Within r2SCAN, Zr9S (Fddd, orthorhombic) is found to have a ρ of 6.39 g cm⁻³, a ΔE vs. competing phases of 93 meV/atom, a cohesive energy of 5.70 eV atom⁻¹ and a N(EF) of 1.09 per eV per atom.
Within r2SCAN, Fe2Co7Al2B8 (Immm, orthorhombic) is found to have a ρ of 6.85 g cm⁻³, a ΔE vs. competing phases of 18 meV/atom, a cohesive energy of 5.52 eV atom⁻¹ and a N(EF) of 0.28 per eV per atom.